{"formula": "hexagonal WN", "sg": "P6₃mc", "xc": "PET-OMAD-S (machine-learned potential)", "relative total energy (I4/mmm phase taken as zero) [meV atom⁻¹]": 51.86}
{"formula": "trigonal Al₃PAs₂", "sg": "P3m1", "xc": "DFT-LDA", "remark": "without LO-TO splitting", "ω_max(Γ) [cm-1]": 435}
{"formula": "Mo3ReS5Se3", "sg": "P3m1", "case": "+1.6% biaxial strain in the (0001) plane", "xc": "LAK", "maximum atom-resolved spin moment [μB]": 1.005}
{"formula": "trigonal InB₂N₃", "sg": "P3m1", "xc": "rev-vdW-DF2", "remark": "doubtful: the average over energy may be far from the value at the Fermi level itself, and can even change the other way", "electronic density of states near the Fermi level (within about 0.4 eV) [states/eV per atom]": 0.204}
{"formula": "ZrCo6Ge3Si3", "sg": "P-6m2", "case": "+0.8% uniaxial strain along [1-100]", "xc": "DFT-LDA", "cell volume per atom [Å^3/atom]": 12.0}
{"formula": "CoHf2", "sg": "Fm-3m", "xc": "SCAN", "electronic density of states near the Fermi level (within about 0.2 eV) [states/eV per atom]": 0.704, "mean Fermi speed [10⁵ m/s]": 4.161}
{"formula": "cubic Sr₂OsGeO₆", "sg": "Fm3̄m", "xc": "MACE-MPA-0 (machine-learned potential)", "lowest optical-branch frequency at the BZ center (negative for an imaginary mode) [cm-1]": -146.4}
{"formula": "tetragonal LiAuPbN₂", "sg": "P4̄m2", "case": "on the lattice of LiAgPbN2", "xc": "PW91", "electronic density of states near the Fermi level (within about 0.2 eV) [states/eV per atom]": 0.291}
{"formula": "monoclinic Sr₂Pd₂In", "sg": "C2/c", "case": "+4.5% biaxial strain in the (100) plane", "xc": "r2SCAN meta-GGA", "electronic density of states near the Fermi level (within about 0.2 eV) [states/eV per atom]": 0.430, "strain energy [meV atom⁻¹]": 24.70, "mean in-plane stress (negative in compression) [GPa]": 3.278}
{"formula": "InAl3N4", "sg": "P3m1", "case": "at 2 GPa", "xc": "DFT (PBE)", "electron effective mass [m_0]": 0.27}
{"formula": "monoclinic HfZrTi₂O₈", "sg": "Cm", "xc": "PBE0", "calculated direct gap Eg,dir [eV]": 5.322}
{"formula": "tetragonal ordered Si₀.₅Sn₀.₅", "sg": "I4̄m2", "case": "at 1.5 GPa", "xc": "r2SCAN meta-GGA", "cell volume per atom [Å^3/atom]": 21.1}
{"formula": "tetragonal PtCoNi₆", "sg": "P4/mmm", "xc": "SevenNet-l3i5 (machine-learned potential)", "remark": "without LO-TO splitting", "ω_max(Γ) [cm-1]": 285}
{"formula": "4H-SiC", "case": "+0.8% biaxial strain in the (0001) plane", "xc": "DFT (PBE)", "calculated direct gap Eg,dir [eV]": 3.359, "observed": "unstrained SiC (cubic, F-43m): smallest direct gap 6.0 eV (300 K)"}
{"formula": "tetragonal MgCu₂Se₂", "sg": "P4̄m2", "xc": "DFT (PBE)", "remark": "doubtful", "c44 [GPa]": 22.71, "ν (Hill average)": 0.344, "polycrystalline longitudinal sound velocity [km s⁻¹]": 4.098, "isotropic aggregate VS [km s⁻¹]": 1.997, "Debye temperature (elastic) [K]": 245.0}
{"formula": "tetragonal ordered Sn₀.₂₅Si₀.₇₅", "sg": "P4̄m2", "case": "on the lattice of GeSi3", "xc": "DFT (PBEsol)", "bulk modulus [GPa]": 116}